| formula | space group | theory | mean on site force constant (In) [N/m] | mean on site force constant (Ge) [N/m] | mean on site force constant (Ir) [N/m] | mean on site force constant (O) [N/m] |
|---|---|---|---|---|---|---|
| trigonal InGeIrO₆ | P3̄1c, #163 | r²SCAN | 187 | 350 | 722 | 239 |